Computed values

- amorphous 1:4:1 indium-gallium-zinc oxide, O atom (of a hydroxyl; neighbours Ga at 2.08 Å (which has 6 O), In at 2.11 Å (5 O), In at 2.46 Å (5 O); H at 0.969 Å; 0.97 Å from the defect) at interstitial H (charge -1; as a hydroxyl; nearest metals In at 2.4 Å, Ga at 2.5 Å, Ga at 2.7 Å, In at 2.8 Å and In at 2.8 Å): DFT-r2SCAN (remark: such values missed their lab check; a learned potential made the glass; metals trap two of the electrons, and in HSE06 such forms are almost never as stable as charge +1; includes a lasting rearrangement of the glass) ¹⁷O quadrupole coupling constant (C_Q) -6.78 MHz, EFG asymmetry parameter η 0.63
- Ga7AlAs8 (F-43m, #216), molybdenum dopant on an aluminum site, ordered alloy, at the chemical-potential limit that minimizes the defect formation energy, μ_Mo = -0.36 eV and μ_Al = -0.99 eV referenced to the elements: r2SCAN with HSE06 band edges (remark: not checked against measurements) defect formation energy of the +3 charge state for EF at the valence band edge 2.53 eV, defect formation energy of the +1 charge state for EF at the valence band edge 1.55 eV, defect formation energy of the 0 charge state for EF at the valence band edge 2.57 eV, defect formation energy of the -1 charge state for EF at the valence band edge 3.66 eV, formation energy with the Fermi level at midgap 2.29 eV